compound & system & theory & remark & result \\
\hline
non-crystalline Ga2O3 & O atom (bonded to 3 Ga at 1.84 to 1.98 Å), non-defective cell, melt-quench realization 6 & LAK on r2SCAN geometries & such values missed their lab check; a learned potential made the glass & ¹⁷O quadrupole coupling C_Q (eQV_zz/h) 6.01 MHz \\
amorphous In-Ga-Zn-O (In:Ga:Zn = 3:1:1) & O atom (bonded to 2 In and 1 Ga at 1.96 to 2.07 Å), non-defective cell, melt-quench realization 5 & r2SCAN with semicore states & such values missed their lab check; a learned potential made the glass & ¹⁷O quadrupole coupling C_Q (eQV_zz/h) 4.94 MHz \\
amorphous In-Ga-Zn-O (In:Ga:Zn = 2:3:1) & O atom (bonded to 2 Ga and 1 Zn; 2.86 Å from the defect) at an O vacancy holding one H (charge +1; as H on metal; the missing O was bonded to 2 In and 2 Ga; nearest metals Ga at 1.9 Å, In at 2.3 Å, Ga at 2.5 Å, In at 2.8 Å and Ga at 3.6 Å) & r²SCAN & such values missed their lab check; a learned potential made the glass & ¹⁷O quadrupole coupling C_Q (eQV_zz/h) 5.67 MHz; electric field gradient asymmetry parameter 0.35 \\
amorphous In-Ga-Zn-O (In:Ga:Zn = 5:1:3) & O atom (bonded to 2 In and 2 Zn at 1.97 to 2.19 Å), non-defective cell, melt-quench realization 5 & r2SCAN with semicore states & such values missed their lab check; a learned potential made the glass & ¹⁷O quadrupole coupling C_Q (eQV_zz/h) 2.82 MHz \\
non-crystalline In-Zn oxide of metal composition In:Zn = 1:2 & O atom (of a hydroxyl; neighbours Zn at 2.05 Å (which has 5 O), In at 2.17 Å (6 O), Zn at 2.38 Å (5 O); H at 0.966 Å; 0.97 Å from the defect) at interstitial H (charge -1; as a hydroxyl; nearest metals Zn at 2.5 Å, In at 2.8 Å, Zn at 2.9 Å, Zn at 3.1 Å and In at 3.1 Å) & LAK on r2SCAN geometries & such values missed their lab check; a learned potential made the glass; it may ionize in a larger cell; metals trap two of the electrons, and in HSE06 such forms are almost never as stable as charge +1 & ¹⁷O quadrupole coupling C_Q (eQV_zz/h) -7.43 MHz; electric field gradient asymmetry parameter 0.20 \\
non-crystalline In-Ga oxide of metal composition In:Ga = 1:1 & O atom (bonded to 2 In and 1 Ga; 3.28 Å from the defect) at an O vacancy with one H 2.6 Å away (charge -1; as H on metal; the missing O was bonded to 2 In and 1 Ga; the metals nearest to the vacant site are Ga at 1.6 Å, In at 1.9 Å, In at 2.0 Å, Ga at 3.6 Å and In at 3.7 Å) & r²SCAN & such values missed their lab check; a learned potential made the glass; metals trap two of the electrons, and in HSE06 such forms are almost never as stable as charge +1 & ¹⁷O quadrupole coupling C_Q (eQV_zz/h) 4.26 MHz; electric field gradient asymmetry parameter 0.79 \\
amorphous In-Ga-Zn oxide (In:Ga:Zn = 3:1:2) & O atom (bonded to 3 In and 1 Zn; 3.29 Å from the defect) at an O vacancy with one H 2.8 Å away (charge -1; as H on metal; the missing O was bonded to 2 In, 1 Ga and 1 Zn; the metals nearest to the vacant site are In at 1.5 Å, In at 2.1 Å, Zn at 2.2 Å, Ga at 2.2 Å and Ga at 3.4 Å) & r²SCAN & such values missed their lab check; a learned potential made the glass; metals trap two of the electrons, and in HSE06 such forms are almost never as stable as charge +1 & ¹⁷O quadrupole coupling C_Q (eQV_zz/h) 2.82 MHz; electric field gradient asymmetry parameter 0.42 \\
amorphous In-Ga-Zn oxide (In:Ga:Zn = 4:2:3) & O atom (bonded to 4 In; 3.93 Å from the defect) at an O vacancy (charge 0; the missing O was bonded to 1 In, 1 Ga and 2 Zn; nearest metals Ga at 1.5 Å, Zn at 1.7 Å, Zn at 2.1 Å, In at 2.4 Å and Zn at 3.4 Å) & r²SCAN & such values missed their lab check; a learned potential made the glass & ¹⁷O quadrupole coupling C_Q (eQV_zz/h) 2.43 MHz; electric field gradient asymmetry parameter 0.22 \\
non-crystalline Ga-Zn oxide of metal composition Ga:Zn = 1:2 & O atom (bonded to 1 Ga and 3 Zn at 1.84 to 2.30 Å), non-defective cell, melt-quench realization 3 & LAK on r2SCAN geometries & such values missed their lab check; a learned potential made the glass & ¹⁷O quadrupole coupling C_Q (eQV_zz/h) 3.17 MHz \\
amorphous In-Ga-Zn oxide (In:Ga:Zn = 1:1:4) & O atom (bonded to 1 In, 1 Ga and 3 Zn; to 1 In, 1 Ga and 2 Zn without the defect; 3.49 Å from the defect) at interstitial H (charge +1; as a hydroxyl; nearest metals Zn at 2.4 Å, Zn at 2.4 Å, Zn at 2.5 Å, Zn at 2.7 Å and In at 2.7 Å) & HSE06 on r2SCAN geometries & such values missed their lab check; a learned potential made the glass & ¹⁷O quadrupole coupling C_Q (eQV_zz/h) 1.57 MHz \\
non-crystalline Ga-Zn oxide of metal composition Ga:Zn = 1:5 & O atom (bonded to 4 Zn at 1.96 to 2.03 Å) (the 2nd highest in coupling of 3 such), non-defective cell, melt-quench realization 7 & LAK on r2SCAN geometries & such values missed their lab check; a learned potential made the glass & ¹⁷O quadrupole coupling C_Q (eQV_zz/h) -2.26 MHz \\
amorphous In-Ga-Zn oxide (In:Ga:Zn = 2:1:3) & O atom (bonded to 2 In and 2 Ga; 3.65 Å from the defect) at interstitial H (charge -1; as a hydroxyl; nearest metals Zn at 2.3 Å, In at 2.5 Å, Zn at 2.6 Å, In at 2.8 Å and In at 2.8 Å) & r²SCAN & such values missed their lab check; a learned potential made the glass; it may ionize in a larger cell; metals trap two of the electrons, and in HSE06 such forms are almost never as stable as charge +1 & ¹⁷O quadrupole coupling C_Q (eQV_zz/h) 2.56 MHz; electric field gradient asymmetry parameter 0.66 \\
amorphous In-Ga oxide (In:Ga = 1:5) & O atom (bonded to 3 In and 1 Ga; 2.83 Å from the defect) at an O vacancy holding one H (charge +1; as H on metal; the missing O was bonded to 1 In and 2 Ga; nearest metals Ga at 2.0 Å, In at 2.1 Å, Ga at 3.0 Å, Ga at 3.1 Å and Ga at 3.6 Å) & r²SCAN & such values missed their lab check; a learned potential made the glass & ¹⁷O quadrupole coupling C_Q (eQV_zz/h) -2.75 MHz; electric field gradient asymmetry parameter 0.35 \\
amorphous In-Ga-Zn-O (In:Ga:Zn = 1:3:6) & O atom (bonded to 1 Ga and 2 Zn; 3.31 Å from the defect) at an O vacancy with one H 4.2 Å away (charge -1; as H on metal; the missing O was bonded to 1 Ga and 3 Zn; the metals nearest to the vacant site are Zn at 1.4 Å, Zn at 1.4 Å, Zn at 1.6 Å, Zn at 3.4 Å and Zn at 3.4 Å) & LAK on r2SCAN geometries & such values missed their lab check; a learned potential made the glass; metals trap two of the electrons, and in HSE06 such forms are almost never as stable as charge +1 & ¹⁷O quadrupole coupling C_Q (eQV_zz/h) 4.93 MHz \\
amorphous In-Ga-Zn oxide (In:Ga:Zn = 5:1:6) & O atom (bonded to 3 In and 1 Ga; 3.36 Å from the defect) at an O vacancy holding one H (charge +1; as H on metal; the missing O was bonded to 3 In; nearest metals In at 2.1 Å, In at 2.3 Å, In at 2.5 Å, Zn at 3.4 Å and In at 3.5 Å) & HSE06 on r2SCAN geometries & such values missed their lab check; a learned potential made the glass & ¹⁷O quadrupole coupling C_Q (eQV_zz/h) -2.14 MHz \\
non-crystalline In-Ga oxide of metal composition In:Ga = 1:2 & O atom (bonded to 2 In and 1 Ga; 2.80 Å from the defect) at interstitial H (charge -1; as H on metal; nearest metals Ga at 1.5 Å, Ga at 2.8 Å, Ga at 3.0 Å, Ga at 3.3 Å and In at 3.4 Å) & HSE06 on r2SCAN geometries & such values missed their lab check; a learned potential made the glass; usually not the lowest form at this charge & ¹⁷O quadrupole coupling C_Q (eQV_zz/h) 5.70 MHz \\
amorphous In-Ga-Zn-O (In:Ga:Zn = 2:1:2) & O atom (bonded to 3 In and 1 Ga at 2.04 to 2.29 Å), non-defective cell, melt-quench realization 7 & r2SCAN with semicore states & such values missed their lab check; a learned potential made the glass & ¹⁷O quadrupole coupling C_Q (eQV_zz/h) -2.85 MHz \\
non-crystalline In-Ga oxide of metal composition In:Ga = 3:1 & O atom (bonded to 3 In; 3.64 Å from the defect) at interstitial H (charge +1; as a hydroxyl; nearest metals In at 2.5 Å, In at 2.7 Å, In at 2.9 Å, In at 3.2 Å and In at 3.3 Å) & LAK on r2SCAN geometries & such values missed their lab check; a learned potential made the glass & ¹⁷O quadrupole coupling C_Q (eQV_zz/h) 4.57 MHz \\
non-crystalline In-Zn oxide of metal composition In:Zn = 2:1 & O atom (of a hydroxyl; neighbours In at 2.07 Å (which has 5 O), In at 2.15 Å (6 O); H at 0.989 Å; 0.99 Å from the defect) at interstitial H (charge +1; as a hydroxyl; nearest metals Zn at 2.4 Å, In at 2.6 Å, In at 2.7 Å, In at 2.7 Å and Zn at 3.0 Å) & r²SCAN & such values missed their lab check; a learned potential made the glass; includes a lasting rearrangement of the glass; the sign means little, as η is near 1 & ¹⁷O quadrupole coupling C_Q (eQV_zz/h) 6.04 MHz; electric field gradient asymmetry parameter 0.85 \\
non-crystalline Ga-Zn oxide of metal composition Ga:Zn = 1:1 & O atom (bonded to 1 Ga and 2 Zn; 3.76 Å from the defect) at interstitial H (charge -1; as H on metal; nearest metals Zn at 1.7 Å, Ga at 1.8 Å, Zn at 3.1 Å, Zn at 3.2 Å and Ga at 3.2 Å) & LAK on r2SCAN geometries & such values missed their lab check; a learned potential made the glass; usually not the lowest form at this charge & ¹⁷O quadrupole coupling C_Q (eQV_zz/h) 3.97 MHz \\
non-crystalline In-Zn oxide of metal composition In:Zn = 1:3 & O atom (bonded to 4 Zn; 3.32 Å from the defect) at an O vacancy holding one H (charge -1; as H on metal; the missing O was bonded to 3 In and 1 Zn; nearest metals Zn at 1.8 Å, In at 1.9 Å, Zn at 2.0 Å, In at 2.8 Å and In at 3.7 Å) & r²SCAN & such values missed their lab check; a learned potential made the glass; it may ionize in a larger cell; metals trap two of the electrons, and in HSE06 such forms are almost never as stable as charge +1; includes a lasting rearrangement of the glass & ¹⁷O quadrupole coupling C_Q (eQV_zz/h) 1.85 MHz; electric field gradient asymmetry parameter 0.80 \\
non-crystalline In-Zn oxide of metal composition In:Zn = 1:5 & O atom (bonded to 3 In and 1 Zn at 1.96 to 2.31 Å), non-defective cell, melt-quench realization 3 & LAK on r2SCAN geometries & such values missed their lab check; a learned potential made the glass & ¹⁷O quadrupole coupling C_Q (eQV_zz/h) 1.79 MHz \\
amorphous In-Ga-Zn-O (In:Ga:Zn = 1:3:2) & O atom (neighbours Ga at 1.91 Å (which has 4 O), Ga at 2.02 Å (5 O), Zn at 2.24 Å (4 O), In at 2.26 Å (6 O); 2.18 Å from the defect) at an O vacancy holding one H (charge +1; as H on metal; the missing O was bonded to 2 Ga and 2 Zn; nearest metals Zn at 1.7 Å, Ga at 1.9 Å, Ga at 2.3 Å, Zn at 2.4 Å and Ga at 3.4 Å) & r²SCAN & such values missed their lab check; a learned potential made the glass & ¹⁷O quadrupole coupling C_Q (eQV_zz/h) 4.95 MHz; electric field gradient asymmetry parameter 0.64 \\
non-crystalline In-Ga oxide of metal composition In:Ga = 2:1 & O atom (bonded to 4 In; 3.66 Å from the defect) at an O vacancy holding one H (charge +1; as H on metal; the missing O was bonded to 3 In and 1 Ga; nearest metals In at 2.2 Å, In at 2.2 Å, In at 2.2 Å, Ga at 2.3 Å and Ga at 4.0 Å) & HSE06 on r2SCAN geometries & such values missed their lab check; a learned potential made the glass & ¹⁷O quadrupole coupling C_Q (eQV_zz/h) -2.15 MHz \\
non-crystalline Ga-Zn oxide of metal composition Ga:Zn = 2:1 & O atom (bonded to 3 Ga; 3.66 Å from the defect) at an O vacancy holding two H (charge +2; as one H on metal and a hydroxyl; the missing O was bonded to 2 Ga and 2 Zn; nearest metals Ga at 1.9 Å, Zn at 1.9 Å, Ga at 2.4 Å, Zn at 2.5 Å and Zn at 3.3 Å) & HSE06 on r2SCAN geometries & such values missed their lab check; a learned potential made the glass & ¹⁷O quadrupole coupling C_Q (eQV_zz/h) 5.29 MHz \\
non-crystalline In-Zn oxide of metal composition In:Zn = 5:1 & O atom (of a hydroxyl; neighbours In at 2.05 Å (which has 4 O), In at 2.18 Å (6 O); H at 0.978 Å; 0.98 Å from the defect) at interstitial H (charge -1; as a hydroxyl; nearest metals In at 2.7 Å, In at 2.7 Å, In at 2.9 Å, In at 3.3 Å and In at 3.3 Å) & LAK on r2SCAN geometries & such values missed their lab check; a learned potential made the glass; metals trap two of the electrons, and in HSE06 such forms are almost never as stable as charge +1; includes a lasting rearrangement of the glass; the sign means little, as η is near 1 & ¹⁷O quadrupole coupling C_Q (eQV_zz/h) -6.98 MHz; electric field gradient asymmetry parameter 0.92 \\
amorphous In-Ga-Zn oxide (In:Ga:Zn = 3:2:1) & O atom (bonded to 2 In and 1 Ga; to 2 In, 1 Ga and 1 Zn without the defect; 2.59 Å from the defect) at an O vacancy holding one H (charge -1; as H on metal; the missing O was bonded to 1 In, 1 Ga and 1 Zn; nearest metals In at 1.7 Å, Ga at 1.8 Å, Ga at 2.7 Å, Ga at 3.1 Å and In at 3.7 Å) & r²SCAN & such values missed their lab check; a learned potential made the glass; metals trap two of the electrons, and in HSE06 such forms are almost never as stable as charge +1; includes a lasting rearrangement of the glass & ¹⁷O quadrupole coupling C_Q (eQV_zz/h) 4.77 MHz; electric field gradient asymmetry parameter 0.65 \\
amorphous Ga-Zn oxide (Ga:Zn = 5:1) & O atom (bonded to 2 Ga and 1 Zn; 2.28 Å from the defect) at an O vacancy with one H 2.0 Å away (charge -1; as H on metal; the missing O was bonded to 3 Ga; the metals nearest to the vacant site are Ga at 1.2 Å, Ga at 1.5 Å, Ga at 2.9 Å, Ga at 3.3 Å and Ga at 3.5 Å) & HSE06 on r2SCAN geometries & such values missed their lab check; a learned potential made the glass; metals trap two of the electrons; includes a lasting rearrangement of the glass; the sign means little, as η is near 1 & ¹⁷O quadrupole coupling C_Q (eQV_zz/h) -6.12 MHz \\
amorphous In-Ga-Zn-O (In:Ga:Zn = 4:1:1) & O atom (bonded to 3 In and 1 Ga; 3.32 Å from the defect) at an O vacancy (charge 0; the missing O was bonded to 3 In; nearest metals In at 1.5 Å, In at 2.3 Å, In at 2.8 Å, In at 3.8 Å and In at 3.9 Å) & r²SCAN & such values missed their lab check; a learned potential made the glass; includes a lasting rearrangement of the glass & ¹⁷O quadrupole coupling C_Q (eQV_zz/h) -3.13 MHz; electric field gradient asymmetry parameter 0.25 \\
amorphous In-Ga-Zn-O (In:Ga:Zn = 1:4:1) & O atom (bonded to 1 In, 2 Ga and 1 Zn; 3.63 Å from the defect) at an O vacancy (charge 0; the missing O was bonded to 1 In, 1 Ga and 1 Zn; nearest metals In at 2.3 Å, Zn at 2.3 Å, Ga at 2.6 Å, Ga at 2.6 Å and Zn at 3.2 Å) & LAK on r2SCAN geometries & such values missed their lab check; a learned potential made the glass; it may ionize in a larger cell; includes a lasting rearrangement of the glass & ¹⁷O quadrupole coupling C_Q (eQV_zz/h) 3.57 MHz \\
amorphous In-Ga-Zn-O (In:Ga:Zn = 1:1:2) & O atom (bonded to 3 In; 3.89 Å from the defect) at interstitial H (charge +1; as a hydroxyl; nearest metals Zn at 2.3 Å, Zn at 2.4 Å, Ga at 2.8 Å, Zn at 3.1 Å and Ga at 3.2 Å) & HSE06 on r2SCAN geometries & such values missed their lab check; a learned potential made the glass & ¹⁷O quadrupole coupling C_Q (eQV_zz/h) 4.69 MHz \\
amorphous In-Ga-Zn oxide (In:Ga:Zn = 1:2:1) & O atom (bonded to 2 In and 2 Ga; 3.52 Å from the defect) at an O vacancy holding one H (charge -1; as H on metal; the missing O was bonded to 2 In, 1 Ga and 1 Zn; nearest metals Zn at 1.9 Å, In at 2.3 Å, In at 2.3 Å, Ga at 2.5 Å and In at 3.4 Å) & LAK on r2SCAN geometries & such values missed their lab check; a learned potential made the glass; it may ionize in a larger cell; metals trap two of the electrons, and in HSE06 such forms are almost never as stable as charge +1 & ¹⁷O quadrupole coupling C_Q (eQV_zz/h) 1.98 MHz \\